compound, symmetry, system, method, remark, result
"In-Ga-Zn oxide (amorphous, 1:3:6 metal atomic ratio)", -, "Ga atom (neighbours O at 1.79, 1.90, 1.91 and 1.94 Å; nearest metal Ga at 2.81 Å; 2.4 Å from the defect) at an O vacancy (charge +2; the missing O was bonded to 1 Ga and 2 Zn; nearest metals Zn at 1.8 Å, Ga at 2.4 Å, Zn at 2.5 Å, Zn at 2.7 Å and Ga at 2.8 Å)", HSE06 ΔSCF on r2SCAN geometries, "not checked against measurements; a learned potential made the glass; includes a lasting rearrangement of the glass; without the cell's charged background, about 0.2 eV higher per unit of positive charge", Ga 2p BE shift vs. mean Ga BE of the defect-free film 0.77 eV
wurtzite AlN, P63mc, "Ta on Al's site, charge -1, spin 3/2, about Cs symmetry, nucleus: Al with 4 N at 1.85 to 1.92 Å, 2.93 Å from the atom with the most spin, mean of 2 alike", DD-PBE0 on HSE06 geometries, sensitive to the k-mesh, net spin within the atom's Voronoi cell 0.036 electrons
reaction Co(tmeda)Cl2* → Co(CH3N(CH3)CH2CHN(CH3)CH3)Cl2* + H* on Si-terminated CoSi2(111) precovered with 8.1 Cl per nm², -, "1.49 nm² cell, tmeda: tetramethylethylenediamine", harmonic transition-state theory on RPBE//rev-vdW-DF2, "the barrier may be far too high, as the path may not begin at the reactant's lowest pose; the surface itself rearranges; may be too fast, as any rise to the separated fragments isn't counted", "log₁₀ of the reaction probability per gas-surface collision at 300 °C, without blocking by the layer -33.1"
"Ru(0001), with a quarter layer of O in hcp hollows (2×2)", -, "band of the in-plane vibration of H bonded to three Ru (the higher in wavenumber of 2 such; one mode per cell) at the reacting site after the step RuCp2 → C10H9Ru* + H* (RuCp2 dissociates at a C-H bond of a ring), 1.0 nm² supercell", PBEsol, not checked against measurements; the product may have lower forms, "infrared intensity I_⊥ (per cell, field perpendicular to the surface plane) 0.1 km/mol"
"In-Ga-Zn oxide (amorphous, 2:1:1 metal atomic ratio)", -, "O atom (bonded to 4 In; 3.47 Å from the defect) at two interstitial H from a split H2 (charge 0; as one H on metal and a hydroxyl; the metals nearest to either H are In at 1.7 Å, Zn at 2.5 Å, Ga at 2.6 Å, In at 2.6 Å and Ga at 3.0 Å)", r2SCAN, not checked against measurements; a learned potential made the glass; the structure isn't a minimum in HSE06; with the core hole its sign may differ, initial-state contribution to the O 1s binding energy shift from the average over O atoms in the defect-free film -0.04 eV; defect-induced initial-state shift in the O 1s binding energy of the same atom 0.41 eV
NH2/NH-terminated β-Si3N4(10-10) (4.5/4.5 per nm²) after swapping 0.8 NH2 per nm² for Cl, -, "reaction NH2(surface) + HCl(g) → Cl(surface) + NH3(g), surface unit cell of 1.32 nm²", HSE06//r2SCAN+rVV10, not checked against measurements, mean energy of reaction for building up this coverage from zero -0.36 eV
antimony tritelluride, -, "primary Sb recoil, tetradymite, 6 × Te coordination, 140-atom box at 0 K, r2SCAN+rVV10 equilibrium lattice, recoil about 3° off [000-1] and 49° off a bond, impact parameter 2.3 Å to the Sb atom 4.0 Å downstream, one 5.76 eV trajectory", r2SCAN molecular dynamics, -, excess potential energy over the defect-free crystal at t = 76.64 fs 3.06 eV; excess potential energy over the defect-free crystal at t = 114.14 fs 4.00 eV; excess potential energy over the defect-free crystal at t = 174.14 fs 3.98 eV; excess potential energy over the defect-free crystal at t = 256.64 fs 4.48 eV; excess potential energy over the defect-free crystal at t = 384.14 fs 3.93 eV; excess potential energy over the defect-free crystal at t = 579.14 fs 3.92 eV
unpassivated (110) face of rutile-structured SnO2, -, "ordered monolayer of the carboxylic acid C19H38O2 (R-COOH → RCOO* + H*, R = octadecyl, H* on a surface anion), packing density 3.11 molecules/nm², 2 per supercell", BEEF-vdW on rev-vdW-DF2 geometries, not checked against measurements; sensitive to the slab's thickness, energy of reaction per attached molecule starting from the unfunctionalised substrate and the gas (negative if downhill) -3.12 eV
"In-Ga-Zn oxide (amorphous, 3:1:1 metal atomic ratio)", -, "O atom (neighbours In at 2.04 Å (which has 5 O), In at 2.08 Å (5 O), In at 2.11 Å (5 O); 2.85 Å from the defect) at an O vacancy with one H 3.6 Å away (charge -1; as H on metal; the missing O was bonded to 2 In and 1 Zn; the metals nearest to the vacant site are In at 1.6 Å, In at 2.1 Å, In at 2.2 Å, Zn at 2.6 Å and Zn at 3.1 Å)", HSE06 on r2SCAN geometries, "such values missed their lab check; a learned potential made the glass; it may ionize in a larger cell; metals trap two of the electrons, and in HSE06 such forms are almost never as stable as charge +1", oxygen-17 quadrupolar coupling C_Q 5.26 MHz; η_Q 0.56
the reaction Al(Me-amd)Cl2* → Al(Me-amd)Cl* + Cl* on Al/Cu-terminated θ-CuAl2(101), -, "Me-amd: N,N'-dimethylacetamidinate", r2SCAN+rVV10//rev-vdW-DF2, this method puts whole depositions too far uphill, reaction energy at infinite separation of the adsorbed species -0.04 eV
Si vacancy with added 4 H near the interface of HfO2/SiO2 on Si(001), -, "3.0 Å deep in Si, interface 1, top SiO2/Si(001) interface", r2SCAN, one site in one model; a nearby site is lower; a lower state of another sort isn't counted; not checked against measurements, "energy required to remove 4 H as free atoms, with the charge staying at 0 12.56 eV; energy released on binding 4 free H atoms, E_F = E_VBM of Si 12.51 eV; energy to remove 4 H atoms to the free-atom limit, Fermi level at the Si midgap 12.53 eV"
indium aluminum phosphide (InAl3P4), "P-43m, #215", "tin substituting for phosphorus, alloy with ordered site occupancies", HSE06, not checked against measurements, emission bandwidth at 300 K for electron capture by a center of charge 0 0.33 eV